Calculated properties

H at the Σ5 (001) twist boundary in face-centred cubic Ir, solute coverage of one atom per 0.74 nm² by RPBE (remark: the same calculation in r2SCAN missed its lab check) => solute trapping energy at the most stable trap site relative to an interstitial site in bulk Ir, negative if trapped -0.63 eV